First-principles data

## RhAg2F8 (rhodium silver fluoride) (C2/m)
DFT (PBEsol) results
shortest nearest-neighbor distance: 1.884 angstrom